{"compound": "α-cristobalite SiO₂(101), θ(F) = 4.9 nm⁻²", "system": "ligand transfer F* + BF2Cl → Cl* + BF3, which hands Cl to a top Si atom (originally bonded to 3 O and 1 F), cell area 1.63 nm²", "method": "r²SCAN+rVV10", "remark": "not checked against measurements", "adsorption energy before reaction (negative if bound) [eV]": -0.31, "reaction energy (from the separated reactants to the separated products) [eV]": -0.10, "reaction energy (from the separated reactants to the adsorbed products, before desorption) [eV]": -0.40, "desorption energy of the gaseous product [eV]": 0.30}
{"compound": "Hf(NH)Br₃ on Hf/N-terminated HfN(100)", "method": "optB88-vdW//rev-vdW-DF2", "remark": "the same calculation in rev-vdW-DF2 missed its lab check", "formation energy (against Hf(s), HBr(g), NH3(g) and H2(g)) [eV]": -9.65}